| Compound | Functional | Remark | Intramolecular Al–N bond length of the adsorbed species [Å] | max. C-N bond length (adsorbate) [Å] |
|---|---|---|---|---|
| Al(N(CH3)2)2(EtCp) adsorbed on Al-terminated NiAl(100) | rev-vdW-DF2 | an adsorbate's ring lies on the surface, and has nearly left its metal; some starts fell apart, so it may be short-lived | 1.98 | 1.49 |